{"compound": "Ga2SeI4", "space_group": "I4/mmm", "method": "PET-OMAD-S (machine-learned potential)", "volume [Å³/atom]": 34.1}